Calculated properties

Calculations on a surface Si atom (bonded to Si and 4 Ti, and to Hf of the adsorbate; 0.2 Å below the adsorbate-free surface's top heavy atom; one of 2 alike) beside intact adsorbed HfCl4 on bare (001) surface of C54-TiSi₂ (adsorbate coverage of 0.64 per nm²) with r²SCAN+rVV10 (remark: the thin slab distorts; the surface is metastable, as it has a lower form; partly dissociated, with a bond stretched by over 18%) yield a d(Si–Si) of 2.40 Å, a shortest Si-Ti bond distance of 2.49 Å, a maximum bond distance r_max(Si–Ti) of 2.81 Å and a substrate–adsorbate bond distance d(Si–Hf) of 2.61 Å.

With r²SCAN+rVV10, we obtain for a surface Si atom (bonded to 2 Si and Ge, and to O of the adsorbate; 2.5 Å below the adsorbate-free surface's top heavy atom) beside reacted O3 (split into 3 × O (on Si)) on Si0.5Ge0.5(100), with OH on each dimer's Si and H on its Ge, on alternate sides of the row (coverage 0.82 per nm²) (remark: one random arrangement of the alloy; other products may be lower) a d(Si–Si) of 2.33 Å, a d(Si–Ge) of 2.36 Å and a substrate–adsorbate bond distance d(Si–O) of 1.63 Å.